Crystal	Space group	Case	Method	Remark	Smallest-magnitude principal value of the ²⁹Si hyperfine tensor [MHz]	²⁹Si A-tensor principal component of second-largest magnitude [MHz]	Largest-magnitude principal value of the ²⁹Si hyperfine tensor [MHz]
4H-silicon carbide	-	Mo_{Si} center, 4H polytype, charge +1, spin 1/2, on the quasi-cubic site of Si, about Cs symmetry, nucleus: Si with 4 C at 1.88 to 1.90 Å, 3.18 Å from the atom with the most spin, mean of 6 alike	HSE06	the isotropic part lacks core polarization	-33.8	-34.1	-42.1
Si (silicon)	-	Zn_{Si}–Li_{i} center, charge 0, spin 1/2, about C1 symmetry, nucleus: Si with 3 Si at 2.33 to 2.37 Å, 1 Zn at 2.45 Å and 1 Li at 2.65 Å, 3.85 Å from the atom with the most spin	HSE06	probably depends on the cell's size; the isotropic part lacks core polarization	-24.9	-26.0	-68.0
beta-silicon nitride	P63/m, no. 176	P_{Si}–Ti_{Si} center, charge -2, spin 1/2, about C1 symmetry, nucleus: Si with 4 N at 1.67 to 1.75 Å, 3.1 Å from the atom with the most spin	HSE06	the isotropic part lacks core polarization	-16.3	-16.7	-20.0